Simulation summary

compound; symmetry; system; functional; result
Mn2IrZn2PtAl2; P-4m2; -; PBEsol+DMFT; "long-time d-shell moment in the paramagnet (maximum over sites) 3.387 μ_B; largest instantaneous d-electron local moment 3.557 μ_B"
SnAlFe₁₄; Cmmm; -; PBEsol+DMFT; "long-time d-shell moment in the paramagnet (maximum over sites) 2.133 μ_B; largest instantaneous d-electron local moment 2.496 μ_B"
LaNiO3; R-3c; -; PBEsol+DMFT; "long-time d-shell moment in the paramagnet (maximum over sites) 0.544 μ_B; largest instantaneous d-electron local moment 1.345 μ_B; quasiparticle mass enhancement factor m*/m_b 2.634"
VNi4S4; I-42m; on the lattice of HfNi4S4; PBEsol+DMFT; "long-time d-shell moment in the paramagnet (maximum over sites) 0.455 μ_B; largest instantaneous d-electron local moment 1.839 μ_B; quasiparticle mass enhancement factor m*/m_b 2.195"
NbHf₄C₄; I4/m; -2% (001) biaxial strain; PBEsol+DMFT; "long-time d-shell moment in the paramagnet (maximum over sites) 0.147 μ_B; largest instantaneous d-electron local moment 1.671 μ_B; quasiparticle mass enhancement factor m*/m_b 1.056"
Cr₂Hf₅N₃; R3̄m; -; PBEsol+DMFT; "long-time d-shell moment in the paramagnet (maximum over sites) 3.614 μ_B; largest instantaneous d-electron local moment 3.866 μ_B"
NbFeBa₂O₆; P4/mmm; P4/mmm ordering, 67% unlike pairs; PBEsol+DMFT; "long-time d-shell moment in the paramagnet (maximum over sites) 4.698 μ_B; largest instantaneous d-electron local moment 4.726 μ_B"
Pt₃CoFe₄; P4/mmm; in the Fe₄CoNi₃ lattice; PBEsol+DMFT; "long-time d-shell moment in the paramagnet (maximum over sites) 1.284 μ_B; largest instantaneous d-electron local moment 2.152 μ_B; quasiparticle mass enhancement factor m*/m_b 2.324"
GaNi₂Y; P6₃/mmc; -; PBEsol+DMFT; "long-time d-shell moment in the paramagnet (maximum over sites) 0.028 μ_B; largest instantaneous d-electron local moment 0.990 μ_B; quasiparticle mass enhancement factor m*/m_b 1.169"
Au₃AgPd₄V₄; C2; -1% (001) biaxial strain; PBEsol+DMFT; "long-time d-shell moment in the paramagnet (maximum over sites) 0.850 μ_B; largest instantaneous d-electron local moment 2.211 μ_B; quasiparticle mass enhancement factor m*/m_b 1.662"
PbCo₂V; I4/mmm; in the VCo₂Ge lattice; PBEsol+DMFT; "long-time d-shell moment in the paramagnet (maximum over sites) 0.452 μ_B; largest instantaneous d-electron local moment 1.857 μ_B; quasiparticle mass enhancement factor m*/m_b 1.647"
Ti₂FeVMn₄N₂; I4/mmm; -; PBEsol+DMFT; "long-time d-shell moment in the paramagnet (maximum over sites) 0.783 μ_B; largest instantaneous d-electron local moment 2.139 μ_B; quasiparticle mass enhancement factor m*/m_b 1.765"
NiCoP; P4/nmm; -; PBEsol+DMFT; "long-time d-shell moment in the paramagnet (maximum over sites) 0.053 μ_B; largest instantaneous d-electron local moment 1.377 μ_B; quasiparticle mass enhancement factor m*/m_b 1.296"
Ni3Sb2; Ibam; on the lattice of Pd3Sb2; PBEsol+DMFT; "long-time d-shell moment in the paramagnet (maximum over sites) 0.099 μ_B; largest instantaneous d-electron local moment 1.003 μ_B; quasiparticle mass enhancement factor m*/m_b 1.478"
Ni₃PtCo₂; P3m1; -3.6% (0001) biaxial strain; PBEsol+DMFT; "long-time d-shell moment in the paramagnet (maximum over sites) 0.980 μ_B; largest instantaneous d-electron local moment 1.665 μ_B; quasiparticle mass enhancement factor m*/m_b 2.294"
Fe4Ir8In3Ga; Pm-3m; -; PBEsol+DMFT; "long-time d-shell moment in the paramagnet (maximum over sites) 2.989 μ_B; largest instantaneous d-electron local moment 3.105 μ_B"
NiRu₅Si₆; C2/m; -; PBEsol+DMFT; "long-time d-shell moment in the paramagnet (maximum over sites) 0.132 μ_B; largest instantaneous d-electron local moment 1.405 μ_B; quasiparticle mass enhancement factor m*/m_b 1.150"
Co₃RuNb₂; R3̄m; -; PBEsol+DMFT; "long-time d-shell moment in the paramagnet (maximum over sites) 0.312 μ_B; largest instantaneous d-electron local moment 1.753 μ_B; quasiparticle mass enhancement factor m*/m_b 1.398"
Pd6AuLi; P4/mmm; -; PBEsol+DMFT; "long-time d-shell moment in the paramagnet (maximum over sites) 0.121 μ_B; largest instantaneous d-electron local moment 0.692 μ_B; quasiparticle mass enhancement factor m*/m_b 1.181"
CoPd2Ni6; C2/m; -; PBEsol+DMFT; "long-time d-shell moment in the paramagnet (maximum over sites) 1.614 μ_B; largest instantaneous d-electron local moment 1.879 μ_B; quasiparticle mass enhancement factor m*/m_b 3.143"
PdRuAs; F4̄3m; -; PBEsol+DMFT; "long-time d-shell moment in the paramagnet (maximum over sites) 0.123 μ_B; largest instantaneous d-electron local moment 1.510 μ_B; quasiparticle mass enhancement factor m*/m_b 1.183"
Ti3Co4Ag; P3m1; -; PBEsol+DMFT; "long-time d-shell moment in the paramagnet (maximum over sites) 1.045 μ_B; largest instantaneous d-electron local moment 1.688 μ_B; quasiparticle mass enhancement factor m*/m_b 1.949"
rutile VO₂; -; -; PBEsol+DMFT; "long-time d-shell moment in the paramagnet (maximum over sites) 0.663 μ_B; largest instantaneous d-electron local moment 1.573 μ_B; quasiparticle mass enhancement factor m*/m_b 2.059"
Cu₂Fe₅Cr; I4/mmm; -; PBEsol+DMFT; "long-time d-shell moment in the paramagnet (maximum over sites) 1.223 μ_B; largest instantaneous d-electron local moment 2.113 μ_B; quasiparticle mass enhancement factor m*/m_b 2.510"